Computed values

With DFT (r2SCAN), we obtain for the (001) Ag32Li8IF39 surface in P4 a surface energy of 0.28 J m⁻².

Calculations on the (0001) Al5Ni8Mn7 surface in R3m with DFT (r2SCAN) yield a surface energy of 2.18 J m⁻².

With r2SCAN+U, we obtain for MnMgO2 in I41/amd a volume per atom of 10.2 Å³ per atom.

Calculations on YO3 in C2/m with r2SCAN+rVV10 yield a mass density of 3.98 g/cm3 and a crystal binding energy relative to isolated atoms of 5.54 eV atom⁻¹.

With hybrid DFT (HSE06), we obtain for TiSnMoO7 in P21/c a computed minimum direct band gap of 2.87 eV and a computed band-gap energy (incl. SOC) of 2.86 eV.

With r2SCAN+rVV10, we obtain for AlCuBPN4 in I-4 a magnetic moment per atom of 0.00 μB/atom.

Calculations on AlNiLiO4 in P4122 with r2SCAN+U yield a modulus of elasticity in shear of 94 GPa and a Young's modulus E of 236 GPa.

With DFT (r2SCAN), we obtain for In15Ba24SbP32 in P1 a K0 of 43 GPa.

Calculations on Ba2IF3 in P4/nmm with DFT (r2SCAN) yield a computed minimum direct band gap of 4.70 eV.

With DFT (r2SCAN), we obtain for Rh4Sc2SrBa in P4/mmm a K0 of 86 GPa.

With r2SCAN+rVV10, with faces that a learned potential relaxed and DFT didn't, we obtain for Nb5Sn6Se16 in C2 an E_f (5 nm NP, from slabs relaxed by MLIP, not DFT) of -0.650 eV atom⁻¹.

Calculations on AlInAs2 in R3m with hybrid DFT (HSE06) yield a computed band gap of 1.39 eV.

Calculations on CaSr2F6 in Immm with r2SCAN+rVV10 yield a mass density of 4.04 g/cm3, an energy above the lowest-energy combination of other phases of 11 meV per atom and a crystal binding energy relative to isolated atoms of 5.54 eV atom⁻¹.

Calculations on the (0001) CsSiCl2F3 surface in R3 with r2SCAN+rVV10 yield a surface energy of 0.07 J m⁻².

With r2SCAN+rVV10, we obtain for the (001) surface of Sr9Bi2Te6 in P-1 (remark: may be polar) a surface energy of 0.71 J m⁻².

Calculations on the (100) Al2Mg3Si3O12 surface in Ia-3d with DFT (r2SCAN) yield a surface energy of 1.79 J m⁻².

With DFT (r2SCAN), we obtain for Mg3KSbTe2 in P63/mmc a volume per atom of 33.2 Å³ per atom.

With DFT (r2SCAN), we obtain for the (102) CuBO2 surface in I-42d an ionization potential (IP) of 4.30 eV.

Calculations on the (011) surface of Ti2BN in Pmma with DFT (r2SCAN) yield a surface energy of 2.90 J m⁻².

With DFT (r2SCAN), we obtain for Al8IrNi8Si2 in R3m an E_f of -0.64 eV atom⁻¹.

With hybrid DFT (HSE06), we obtain for LaCsTe4 in P4/nbm a computed minimum direct band gap of 1.77 eV and a computed band-gap energy (incl. SOC) of 0.96 eV.

With r2SCAN+rVV10, we obtain for CsRbK2HfO4 in Ima2 a volume per atom of 22.8 Å³ per atom.

With RPBE, we obtain for the (111) half-Heusler ZnNiSb surface a RPBE-calculated hydrogen adsorption energy ΔE_H* of -0.17 eV, a ΔE_ads(CH3) at the RPBE level of 0.68 eV and a difference in adsorption energy (H minus CH3) calculated with the RPBE functional of -0.85 eV.

With DFT (r2SCAN), we obtain for NaBe2BO4 in I-42m a mass density of 3.16 g/cm3, an energy above the lowest-energy combination of other phases of 228 meV per atom and a crystal binding energy relative to isolated atoms of 5.77 eV atom⁻¹.

With hybrid DFT (HSE06), we obtain for AlZnLa3O7 in P63 a computed band gap of 4.97 eV.

As measured, AlF3 (R-3c) has a formation enthalpy of -1504 kJ/mol (298 K). With DFT (r2SCAN), we obtain for AlF3 in Pm-3m an E_f of -3.86 eV atom⁻¹.

With DFT (r2SCAN), we obtain for Pb3Ni in Pnma a volume per atom of 25.7 Å³ per atom.

With DFT (r2SCAN), we obtain for Co2YP2 in I4/mmm an E_f of -1.03 eV atom⁻¹.

With DFT (r2SCAN), we obtain for Hf2Lu2N in P-3m1 (remark: the magnetic order is undecided) a magnetic moment per atom of 0.21 μB/atom.

With DFT (r2SCAN), we obtain for the (101) Sn2Pd2Ir2Hf4SbAs surface in C2 a surface energy of 1.84 J m⁻².

Calculations on Cu24Sr7LiO32 in Cm with a learned potential, on a structure that the potential relaxed and DFT didn't yield an equilibrium volume V0 from ML force field relaxation only (no DFT relaxation) of 12.92 Å³ per atom, a MLIP formation energy (MLIP-relaxed structure, no DFT relaxation) of -1.284 eV atom⁻¹ and a MLP-predicted formation energy with respect to competing phases for a structure relaxed by the MLP only, without DFT of 44 meV per atom.

Calculations on Al7Zn2Li3Sb4Te8 in P1 with r2SCAN+rVV10 yield an E_f of -0.56 eV atom⁻¹.